H-terminated Si(110) with an additional 1.6 H per nm², recoil ejection of H from the surface, H knocked outward at 0° to the surface normal, no atom higher, 1 H-Si bond to the substrate, 1.25 nm² supercell at 0 K; DFT-r2SCAN (remark: on a coarse k-mesh that may miss the band edges); calculated slab band gap before the recoil 2.14 eV
*Si2H6 → *SiH3SiH2 + *H on Ru(10-15) predosed with oxygen to 8.9 atoms nm⁻², A = 1.35 nm²; optB88-vdW//rev-vdW-DF2 (remark: not checked against measurements; it may split as it lands; the layer rearranges into a higher form than its reference, and a lower one may exist; an adsorbate has partly split; an adsorbed state may be short-lived; the search may have missed a lower arrangement of the layer); ΔE of reaction with adsorbates at infinite separation -0.94 eV
Ge(100)-(2×1), with one H on each dimer atom, etch step (*Ge)2(*GeH)GeF + H2O(g) → (*Ge)2GeF(OH) + *GeH2 (H2O breaking the Ge-Ge dimer bond), 1.28 nm² cell; transition-state theory on rev-vdW-DF2//r2SCAN+rVV10 (remark: r2SCAN+rVV10 missed its lab check on barriers); log10 of the forward rate constant (s⁻¹) at 25 °C, starting from the adsorbed reactant -5.8; log10 of the forward rate constant (s⁻¹) at 250 °C, starting from the adsorbed reactant 1.4; log10 of the forward rate constant (s⁻¹) at 600 °C, starting from the adsorbed reactant 5.3
4H-SiC, chlorine atom occupying a carbon lattice site adjacent to a phosphorus atom occupying a silicon lattice site, 4H polytype, charge +1, spin 1/2, on the hexagonal site of C and the hexagonal site of Si, about Cs symmetry, nucleus: C with 4 Si at 1.88 to 1.90 Å, 4.4 Å from the atom with the most spin; r2SCAN on HSE06 geometries (remark: in a test radical the isotropic part was over 25% off the all-electron value); ¹³C isotropic hyperfine parameter a_iso 23.6 MHz; b(¹³C) (where A∥ = a + 2b) 1.44 MHz
a-In-Ga-O (cation ratio In:Ga = 3:1), O atom (bonded to 3 In and 1 Ga at 2.04 to 2.18 Å), defect-free, melt-quenched sample 7; HSE06 on r2SCAN geometries (remark: such values missed their lab check; a learned potential made the glass); ¹⁷O quadrupolar coupling constant C_Q 1.19 MHz
the gas-phase ligand exchange Co(Me-amd)2 + Al(CH3)3 → Co(Me-amd)(CH3) + Al(Me-amd)(CH3)2, Me-amd: N,N'-dimethylacetamidinate; transition-state theory with Eckart tunneling on ωB97M-V//ωB97X-D3(BJ) (remark: not checked against measurements; in ωB97M-V at 300 °C it's limited by collisions, so only an upper bound; overstated, as the saddle lies below the reactants); high-pressure-limit log₁₀(reaction efficiency per collision) at 100 °C 0.0; high-pressure-limit log₁₀(reaction efficiency per collision) at 200 °C 0.0; high-pressure-limit log₁₀(reaction efficiency per collision) at 300 °C -0.2; high-pressure-limit log₁₀(reaction efficiency per collision) at 400 °C -0.8
In-Ga-Zn oxide (amorphous, 3:1:1 metal atomic ratio), O atom (bonded to 3 In and 1 Ga; 3.92 Å from the defect) at an O vacancy with one H 3.6 Å away (charge -1; as H on metal; the missing O was bonded to 3 In; the metals nearest to the vacant site are Ga at 1.7 Å, In at 1.7 Å, In at 2.3 Å, In at 3.1 Å and In at 3.1 Å); LAK on r2SCAN geometries (remark: such values missed their lab check; a learned potential made the glass; it may ionize in a larger cell; metals trap two of the electrons, and in HSE06 such forms are almost never as stable as charge +1); ¹⁷O quadrupolar coupling constant C_Q 1.71 MHz
Cd-doped SiGe (F-43m, 6.25% of Si sites substituted, 1.5×10²¹ cm⁻³), long-range-ordered alloy, regularly spaced neutral dopants, constrained to the pristine r2SCAN cell, no SO coupling; TASK on r2SCAN geometries (remark: not checked against measurements); energy separation of the L valley from the lowest conduction band minimum in the undoped crystal 0.541 eV
a-In-Zn-O (cation ratio In:Zn = 2:1), O atom (bonded to 4 In; 3.16 Å from the defect) at interstitial H (charge +1; as a hydroxyl; nearest metals Zn at 2.4 Å, Zn at 2.6 Å, In at 2.7 Å, In at 2.9 Å and In at 2.9 Å); DFT-r2SCAN (remark: such values missed their lab check; a learned potential made the glass); ¹⁷O quadrupolar coupling constant C_Q -2.83 MHz; electric-field-gradient (EFG) asymmetry η 0.62
a-In-Ga-O (cation ratio In:Ga = 1:1), O atom (bonded to 2 In and 1 Ga at 1.84 to 2.17 Å), defect-free, melt-quenched sample 5; DFT-r2SCAN (remark: such values missed their lab check; a learned potential made the glass); ¹⁷O quadrupolar coupling constant C_Q 6.20 MHz; electric-field-gradient (EFG) asymmetry η 0.14
H3PO4-mediated In–N bond scission in the InN model cluster In(OH)F(H2O)-NHIn(OH)2(H2O) in water, 3 additional explicit waters, etchant concentration 1 mol/L, via initial coordination of the entering group to the metal; ωB97M-V/SMD//B3LYP-D4 (remark: this method missed its lab check; includes the metal's uptake of water; the metal may hold too few waters; forms with a further bridge, which can be much lower, were left out); Gibbs free energy of association of the separated reactants into the reactant complex at 25 °C -80.3 kJ mol⁻¹; ΔG‡(TS1) vs. separated reactants (In–O formation, 25 °C) -60.8 kJ mol⁻¹; relative Gibbs energy ΔG of the intermediate (bond uncleaved, incoming non-water group bound to the metal, 25 °C, separated reactants as zero) -97.8 kJ mol⁻¹; Gibbs free energy of TS2 (In–N bond cleavage with H transfer) relative to the separated reactants at 25 °C -29.1 kJ mol⁻¹; ΔG_PC relative to isolated reactants (T = 25 °C) -116.3 kJ mol⁻¹
gaseous Zn(OSiMe3), name: (trimethylsiloxo)zinc; binary-encounter-Bethe (BEB) theory on Hartree-Fock orbitals with an ωB97M-V threshold (remark: this method missed its lab check); maximum total electron-impact ionization cross section 16.0 Å²
zinc-blende ZnTe, chlorine atom occupying a tellurium lattice site, N↑ − N↓ equivalent to 1 μB at q = 0 and 0 μB at q = -1; DFT-HSE06 (remark: one charge is never the lowest (negative U); one vibration describes it poorly; from an extrapolated curve; such values missed their lab check); electron–phonon coupling strength (Huang–Rhys factor) in charge state -1, from the geometry of charge state 0 81
SiH2Cl2 adsorbed on bare Nb(110), coverage 0.81 per nm², intact; r2SCAN+rVV10 (remark: at best metastable, as a reacted form is lower in r2SCAN+rVV10); d_min(Si_ads-Nb_surf) 2.52 Å; d_min(Cl_ads-Nb_surf) 2.76 Å; d_min(H_ads-Nb_surf) 1.93 Å; largest adsorption-induced change in Si-H bond length 0.178 Å; largest adsorption-induced change in Si-Cl bond length 0.153 Å
boundary diffusion of the substitutional-Sn/Ni-site-vacancy pair along the Σ3 (111) symmetric tilt boundary with [1-10] tilt axis in CsCl-type NiAl; DFT-PBEsol (remark: not checked against measurements); defect formation energy at the boundary minus that of the same defect in bulk NiAl -2.04 eV
an O vacancy with added F near the interface of SiO2 on Si0.75Ge0.25(001) strained to Si, 0.4 Å into the amorphous SiO2 from interface 1; DFT-HSE06 (remark: one site in one model; its depth differs with its charge; this method missed its lab check); one third of the trace of the 29Si hyperfine tensor A, atom with the most spin, charge state 0 -481.1 MHz